First-principles data

Task: estimate the PBEsol result for the band of the Ge-H stretch of GeH bonded to three Ge (one mode per cell) at the reacting site before the step O-H* + Hf(NMe2)4 → O-Hf(NMe2)3* + HNMe2 on OH/H-terminated Ge(100)-(2×1) (one of each per dimer, all OH on the same side of the dimer row) (simulation cell of 1.3 nm²) (remark: not checked against measurements; rough, from few k-points).
Answer: infrared intensity (per cell, summed over both in-plane directions) 36 km/mol